compound & symmetry & functional & average electron effective mass [m_e] \\
\hline
Cu3Al3SiSe8 & No. 81 & DFT-PBEsol & 0.16 \\
CsKMgSe2 & I-4m2 & optB88-vdW & 0.24 \\
GaAl4N5 & No. 87 & AK13 & 0.54 \\
NaGaS2 & No. 164 & WC & 0.44 \\